DFT results

Compound, Space group, System, Method, Remark, Result
polar orthorhombic ZrO2 (space group 29) with cation-site Ga at 12.5% and compensating O vacancies on 3.12% of the O sublattice, -, "(001) layer biaxially strained by 0%, one Zr28Ga4O62 quasirandom cell, no configurational averaging", DFT (PBEsol), not checked against measurements; the polar phase is strongly distorted, computed VBM–CBM gap (counting any defect levels) 3.76 eV
TiSi2, No. 63, "freestanding nanowire (growth direction [001], diameter 1.51 nm), wire stoichiometry Ti15Si30, 45 atoms in the 1D unit cell", r2SCAN meta-GGA, "magnetic here, unlike the bulk, perhaps spuriously", max. site magnetic moment 0.38 Bohr magnetons; min. on-site moment μ_min (negative if antiparallel to μ_max) -0.06 Bohr magnetons; sum of local magnetic moments per 45-atom cell 0.81 Bohr magnetons
gaseous MoF5(NiPr2)⁺, -, "doublet, cation of: (diisopropylamido)pentafluoromolybdenum", ωB97X-D3(BJ), the ion is at best metastable, highest Hirshfeld-partitioned spin population at a single F center 0.02; summed Hirshfeld spin population over the diisopropylamido ligand atoms 0.92
a shorted capacitor of polar (Pca21) Hf0.5Zr0.5O2 (001) between W(110) electrodes, -, "8 cation planes thick, ordered alloy, bcc W strained to fit the film, abrupt single-domain model, polarization counted from cubic fluorite, with Hf in place of all the outermost cations at its top interface, at the top electrode", RPBE on r2SCAN+rVV10 geometries, the same calculation in r2SCAN+rVV10 missed its lab check; includes any change in the interface's bonding, change in the interfacial barrier EC − EF on ferroelectric switching (P away from minus toward the electrode) -0.46 eV